According to r2SCAN+rVV10, MgZn2BeTe4 (space group I-42m, #121) has a density of 5.03 g cm⁻³, an energy above the lowest-energy combination of other phases of 19 meV/atom and a cohesive energy E_c of 2.99 eV atom⁻¹. At the r²SCAN level, CsSc4SnO2Te2 (space group P4/mmm, #123) shows a density of 4.89 g cm⁻³, an energy above the lowest-energy combination of other phases of 95 meV/atom, a cohesive energy E_c of 5.00 eV atom⁻¹ and a DOS at the Fermi level of 0.29 per eV per atom. At the r²SCAN level, AcNiC2 (space group P41, #76) shows a density of 8.63 g cm⁻³, an energy above the lowest-energy combination of other phases of 36 meV/atom, a cohesive energy E_c of 6.05 eV atom⁻¹ and a DOS at the Fermi level of 0.45 per eV per atom. According to optB86b-vdW, Nb2MoSiTe6 (space group Pnma, #62) has a density of 7.00 g cm⁻³ and an energy above the lowest-energy combination of other phases of 4 meV/atom. In the lab, Sc2Si2O7 (C2/m) shows a density of 3.39 g/cm³. At the r²SCAN level, scandium disilicate (space group P-1, #2) shows a density of 3.56 g cm⁻³, an energy above the lowest-energy combination of other phases of 77 meV/atom and a cohesive energy E_c of 6.75 eV atom⁻¹. According to r²SCAN, AuHf15O32 (space group P1) has a density of 10.07 g cm⁻³ and a cohesive energy E_c of 7.48 eV atom⁻¹. According to r²SCAN, BaMg30B42 (space group P-62m, #189) has a density of 2.47 g cm⁻³ and an energy above the lowest-energy combination of other phases of 35 meV/atom. At the r2SCAN+U level, InCrO3 (space group P21/c, #14) shows a density of 6.34 g cm⁻³. In experiments on LaAs2 (high-temperature LaAs2 type (above 750 C), C2/c), the density is 6.389 g/cm³ (B2/b setting, gamma = 135.16 deg, X-ray diffraction). At the r2SCAN+rVV10 level, LaAs2 (space group P21/c) shows a density of 6.36 g cm⁻³, an energy above the lowest-energy combination of other phases of -30 meV/atom and a cohesive energy E_c of 4.70 eV atom⁻¹. According to r2SCAN+rVV10, Y2Pd12P7 (space group P-6, #174) has a density of 8.62 g cm⁻³, a cohesive energy E_c of 4.88 eV atom⁻¹ and a DOS at the Fermi level of 0.488 per eV per atom. According to r²SCAN, MgAl2GeO6 (space group R3, #146) has a density of 4.55 g cm⁻³, an energy above the lowest-energy combination of other phases of 35 meV/atom and a cohesive energy E_c of 5.78 eV atom⁻¹. According to r2SCAN+rVV10, CsRbNi9In11 (space group P-3m1, #164) has a density of 7.25 g cm⁻³, an energy above the lowest-energy combination of other phases of 15 meV/atom, a cohesive energy E_c of 3.62 eV atom⁻¹ and a DOS at the Fermi level of 0.45 per eV per atom. At the vdW-DF-cx level, BaSrIr (space group P21/m, #11) shows a density of 5.97 g cm⁻³, an energy above the lowest-energy combination of other phases of 41 meV/atom and a DOS at the Fermi level of 1.06 per eV per atom. According to r²SCAN, Ca2HgAl (space group Fm-3m) has a density of 4.86 g cm⁻³, an energy above the lowest-energy combination of other phases of 62 meV/atom, a cohesive energy E_c of 2.45 eV atom⁻¹ and a DOS at the Fermi level of 0.55 per eV per atom. According to r2SCAN+rVV10, CsTi9Sb6Te6 (space group P-31m, #162) has a density of 5.38 g cm⁻³, an energy above the lowest-energy combination of other phases of 29 meV/atom, a cohesive energy E_c of 4.22 eV atom⁻¹ and a DOS at the Fermi level of 0.61 per eV per atom. At the r²SCAN level, Ba6ZnSnO2 (space group Pmma, #51) shows a density of 5.30 g cm⁻³, an energy above the lowest-energy combination of other phases of 28 meV/atom, a cohesive energy E_c of 3.64 eV atom⁻¹ and a DOS at the Fermi level of 0.23 per eV per atom. At the r2SCAN+rVV10 level, CaCuP (space group P63/mmc, #194) shows a density of 4.12 g cm⁻³, an energy above the lowest-energy combination of other phases of -126 meV/atom and a cohesive energy E_c of 4.31 eV atom⁻¹. According to r²SCAN, Ir2Al9 (space group P21/c) has a density of 5.87 g cm⁻³, an energy above the lowest-energy combination of other phases of -9 meV/atom, a cohesive energy E_c of 4.78 eV atom⁻¹ and a DOS at the Fermi level of 0.20 per eV per atom. At the r²SCAN level, Hf2ZrTaO3NS4 (space group P1) shows a density of 7.48 g cm⁻³ and a cohesive energy E_c of 6.64 eV atom⁻¹. At the r2SCAN+U level, ZnMnO3 (space group R-3) shows a density of 5.72 g cm⁻³ and an energy above the lowest-energy combination of other phases of 8 meV/atom. According to r²SCAN, Ba4Ag4In16H (space group Pmm2) (no spin) has a density of 7.10 g cm⁻³, a cohesive energy E_c of 2.75 eV atom⁻¹ and a DOS at the Fermi level of 0.392 per eV per atom. At the r²SCAN level, Pd15CuBeBi7 (space group P1, #1) shows a density of 12.02 g cm⁻³, an energy above the lowest-energy combination of other phases of 86 meV/atom, a cohesive energy E_c of 3.75 eV atom⁻¹ and a DOS at the Fermi level of 0.36 per eV per atom. At the r²SCAN level, WRu6Si (space group P-6m2) shows a density of 12.40 g cm⁻³, an energy above the lowest-energy combination of other phases of 162 meV/atom, a cohesive energy E_c of 6.33 eV atom⁻¹ and a DOS at the Fermi level of 0.83 per eV per atom. At the r²SCAN level, Au2Cd (space group Cmcm) shows a density of 15.33 g cm⁻³, an energy above the lowest-energy combination of other phases of 6 meV/atom, a cohesive energy E_c of 2.81 eV atom⁻¹ and a DOS at the Fermi level of 0.28 per eV per atom.